Formula & System & Method & Remark & Ir 4f7/2 core-level binding energy relative to E$_F$ (calibrated against one experimental peak) [eV] & Ir 4f7/2 binding energy shift relative to the substrate peak [eV] \\
\hline
adsorbate-free Ir(111) & surface Ir atom (bonded to 9 Ir, and to O of the adsorbate; level with the adsorbate-free surface's top heavy atom; one of 2 alike) beside intact adsorbed acetylacetone (enol), adsorbed at a surface density of 0.98 × 10¹⁴ per cm² & PBEsol ΔSCF on r²SCAN+rVV10 geometries & its lab check passed, but had no case like this & 60.50 & -0.31 \\